First-principles data

When CH2CC adsorbed on the Cu (111) facet is calculated with rev-vdW-DF2, the shortest bond from adsorbate C to surface Cu is 1.92 Å, the longest C-C bond length within the adsorbate is 1.41 Å and the C-H bond length within the adsorbate is 1.09 Å.
When a slab model of the tetragonal HfO2 (110) surface (P42/nmc, free-standing, 6 cation layers) (indexed on a 3.6 × 3.6 × 5.2 Å cell, with 3 H2O taken up on each face per 26 Å² cell) is calculated with r2SCAN+rVV10 (remark: not checked against measurements), the mean cation Bader charge in cation layer 1 (counted from the surface, mean of both faces) is 2.70 e, the mean cation Bader charge in cation layer 2 (counted from the surface, mean of both faces) is 2.66 e and the mean cation Bader charge in cation layer 3 (counted from the surface, mean of both faces) is 2.67 e.
When a free-standing (010) slab of polar orthorhombic (Pca21) ZrO2 with 8 cation layers (polar axis c, with 2 × (O replaced by 2 F) on each face per 27 Å² cell) is calculated with r2SCAN+rVV10 (remark: not checked against measurements), the mean bond length in cation layer 1 (counted from the surface, mean of both faces) is 2.110 Å, the mean bond length in cation layer 2 (counted from the surface, mean of both faces) is 2.143 Å, the mean bond length in cation layer 3 (counted from the surface, mean of both faces) is 2.142 Å and the mean bond length in cation layer 4 (counted from the surface, mean of both faces) is 2.144 Å.
When an In atom (bonded to 5 O at 2.06 to 2.37 Å) in indium gallium oxide (amorphous, 1 In per 1 Ga) (defect-free, quenched sample 4) is calculated with r2SCAN (remark: such values missed their lab check, which had only other elements; a learned potential made the glass), the quadrupole coupling C_Q of ¹¹⁵In is 203 MHz and the field-gradient asymmetry η is 0.70.
We ran transition-state theory with Eckart tunneling on ωB97M-V//ωB97X-D3(BJ) on the gas-phase reaction Hf(CH3O)(MeCp)2(CH3) + cyclo[OSiH2OSiH2] → Hf(OSiH2OSiH2OCH3)(MeCp)2(CH3) (second reactant: a molecular model of a siloxane ring of two Si; surface modeled: silica) (remark: not checked against measurements; in ωB97M-V at 300 °C it's limited by collisions, so only an upper bound; overstated, as the saddle lies below the reactants) and found that its log10 of the rate constant in cm³ molecule⁻¹ s⁻¹ (100 °C, high-pressure limit) is -9.6, its log10 of the rate constant in cm³ molecule⁻¹ s⁻¹ (200 °C, high-pressure limit) is -9.5, its log10 of the rate constant in cm³ molecule⁻¹ s⁻¹ (300 °C, high-pressure limit) is -9.5 and its log10 of the rate constant in cm³ molecule⁻¹ s⁻¹ (400 °C, high-pressure limit) is -9.7.
When a Ga atom (bonded to 4 O; 2.31 Å from the defect) at an O vacancy (charge +2; the missing O was bonded to 1 In and 2 Ga; nearest metals Ga at 2.3 Å, In at 2.5 Å, Ga at 2.6 Å, In at 3.1 Å and In at 3.6 Å) in In-Ga-Zn oxide (amorphous, 2:1:1 metal atomic ratio) is calculated with r2SCAN (remark: not checked against measurements; a learned potential made the glass; without the cell's charged background, about 0.2 eV higher per unit of positive charge; with the core hole its sign may differ), the initial-state Ga 1s binding-energy shift (relative to its element's mean in the defect-free film) is -0.09 eV and the initial-state Ga 1s binding-energy shift (relative to the same atom without the defect) is 0.00 eV.
We ran transition-state theory on CCSD(T)//PBE0-D3(BJ) on the gas-phase reaction Zr(OMe)4 → ZrH(OMe)3 + HCHO (remark: not checked against measurements; the saddle lies below the separated products) and found that its log10 of the high-pressure rate constant in s⁻¹ (200 °C) is -11.5, its log10 of the high-pressure rate constant in s⁻¹ (300 °C) is -6.9 and its log10 of the high-pressure rate constant in s⁻¹ (400 °C) is -3.7.
When gaseous SbH2 (name: antimony dihydride) is calculated with CCSD(T)//ωB97X-D3(BJ) (remark: not checked against measurements), the vertical ionization energy is 8.59 eV, the adiabatic ionization energy is 8.60 eV, the vertical electron affinity is 1.30 eV, the adiabatic electron affinity is 1.33 eV and the anion vertical detachment energy is 1.31 eV.
When gaseous GaCl(NH2)2⁺ (doublet, cation of: diamidochlorogallium) is calculated with ωB97X-D3(BJ), the Hirshfeld charge on the Ga atom is 0.69 e, the Hirshfeld charge on the Cl atom is -0.09 e, the least positive Hirshfeld charge on one amido ligand is -0.01 e, the most positive Hirshfeld charge on one amido ligand is 0.41 e, the Hirshfeld spin population on the Ga atom is 0.02 and the Hirshfeld spin population on the Cl atom is 0.00.
We ran transition-state theory on rev-vdW-DF2//r2SCAN+rVV10 on the reaction [C5H6O2]H* + Hf(OtBu)4 → [C5H6O2]Hf(OtBu)3* + tBuOH (Hf(OtBu)4 = tetrakis(tert-butoxo)hafnium) at a full inhibitor layer of acetylacetone (enol) (bound by Hacac → C5H7O2* + ½ H2; 2.5 per nm²), less one molecule per cell, on clean ruthenium (0001) surface (1.57 nm² cell, gas at 10 Pa) (remark: not checked against measurements; an unconfirmed saddle; with estimated vibrations) and found that its Arrhenius activation energy of the reaction from the adsorbed state (250 °C) is 0.70 eV, its log10 of the rate constant of the reaction from the adsorbed state in s⁻¹ (250 °C) is 5.1, its log10 of the reverse rate constant in s⁻¹ (250 °C) is 10.6 and its log10 of the reaction probability per collision (250 °C) is -6.7.
When ThCr2Si2-type BaRh2As2 (r2SCAN structure) is calculated with LAK + Boltzmann transport with a constant mean free path (remark: the same calculation in r2SCAN missed its lab check; the mean Hall coefficient's sign depends on the scattering that is assumed), the ordinary weak-field Hall coefficient at 295 K (negative if electron-like) (field along a) is -0.929 ×10⁻¹⁰ m³/C, the ordinary weak-field Hall coefficient at 295 K (negative if electron-like) (field along c) is -0.777 ×10⁻¹⁰ m³/C and the ordinary weak-field Hall coefficient at 295 K (negative if electron-like) (averaged over directions) is -0.878 ×10⁻¹⁰ m³/C.
We ran one-shot HSE06 on r2SCAN+rVV10 orbitals and geometries on a slab model of the tetragonal Hf0.5Zr0.5O2 (112) surface (P42/nmc, free-standing, 5 cation layers) (indexed on a 3.6 × 3.6 × 5.2 Å cell, Hf and Zr in alternate planes, bare) (remark: not checked against measurements; the film left that phase as it relaxed, and what it became depends on the search; the k-mesh can miss a band edge) and found that its ionisation energy (mean of both faces) is 7.12 eV, its electron affinity (mean of both faces) is 2.18 eV and its calculated band gap (counting any surface states) is 4.9 eV.
When monolayer SnSe2 on monolayer GaSe (parallel, AbbA BcA stacking) (sites lettered from the bottom, anions in capitals, strained to a common lattice) is calculated with r2SCAN+rVV10 (remark: not checked against measurements), the interlayer spacing between the facing atomic planes is 3.244 Å, the electrostatic potential step (vacuum above minus below) is -61.8 mV, the interlayer shear mode of rigid layers is 13.6 cm-1, the interlayer breathing mode of rigid layers is 25.6 cm-1 and the electron transfer from the lower layer to the upper is 2.08 ×10¹² cm⁻².
We ran DLPNO-CCSD(T)/CBS//B3LYP-D4 plus ωB97M-V/SMD solvation on the aqueous cleavage of the Si-N bond of SiF3-NHSiH3 (a cluster model of silicon nitride) by NH2OH (by its O) (3 further explicit waters, etchant at 1 mol/L, associative path) (remark: this method missed its lab check) and found that its Gibbs energy of the fourth transition state relative to the separated reactants (H transfer, 25 °C) is 27.8 kJ/mol, its Gibbs energy of the fourth intermediate relative to the separated reactants (adduct, 25 °C) is -6.1 kJ/mol, its Gibbs energy of the fifth intermediate relative to the separated reactants (adduct, 25 °C) is -30.7 kJ/mol, its Gibbs energy of the sixth transition state relative to the separated reactants (Si-N breaks, 25 °C) is -13.4 kJ/mol and its Gibbs energy of the product complex relative to the separated reactants (25 °C) is -33.7 kJ/mol.
When a C atom (bonded to H, 2 C and Ru, and to W of the surface; one of 2 alike) of intact adsorbed Ru(EtCp)2 on adsorbate-free W(110) (coverage 0.88 per nm²) is calculated with r2SCAN ΔSCF on r2SCAN+rVV10 geometries (remark: not checked against measurements; partly dissociated, with a bond stretched by over 18%), the core-level C 1s binding-energy shift (relative to C bonded to H, 2 C and Ru in gaseous Ru(EtCp)2, 1.43, 1.43 and 2.18 Å from its heavy neighbours, after adding the adsorbate-free surface's work function) is -0.50 eV, the initial-state part of the C 1s shift (relative to C bonded to H, 2 C and Ru in gaseous Ru(EtCp)2, 1.43, 1.43 and 2.18 Å from its heavy neighbours, after adding the adsorbate-free surface's work function) is 1.84 eV and the final-state (screening) part of the C 1s shift (relative to C bonded to H, 2 C and Ru in gaseous Ru(EtCp)2, 1.43, 1.43 and 2.18 Å from its heavy neighbours, after adding the adsorbate-free surface's work function) is -2.34 eV.
When a Hf atom (bonded to 7 O at 2.03 to 2.20 Å; 5.4 Å into the amorphous HfO2 from the interface) in a stack of HfO2-on-germanium system with (001) substrate orientation is calculated with HSE06 ΔSCF (remark: atoms' shifts narrowly missed their lab check; one small model of the interface; the frozen core made Hf's shifts 21% too large in test molecules), the core-level Hf 4f binding-energy shift (relative to the mean line inside the amorphous HfO2) is -0.36 eV.